DFT results

Compound & Symmetry & Method & Result \\
\hline
scandium tantalum nickel silicide ScTaNi2Si2 & Pmn2_1, no. 31 & DFT-r2SCAN & ΔE$_f$ -0.8 eV per atom \\
BaNiSb & P6$_3$/mmc, No. 194 & r2SCAN+rVV10 & mass per unit volume 6.37 g/cc; E$_{hull}$ (compound itself excluded from the hull) 124 meV atom⁻¹; E$_{coh}$ 4.01 eV per atom; electronic DOS g(E$_F$) 0.84 per eV per atom \\
TlMoF4 & C2/c & r2SCAN+U & volume per atom 16 Å³/atom \\
Ir2PbB2 & Fddd & DFT-PBE & mass per unit volume 13.24 g/cc; E$_{hull}$ (compound itself excluded from the hull) 82 meV atom⁻¹; E$_{coh}$ 6.11 eV per atom; electronic DOS g(E$_F$) 0.26 per eV per atom \\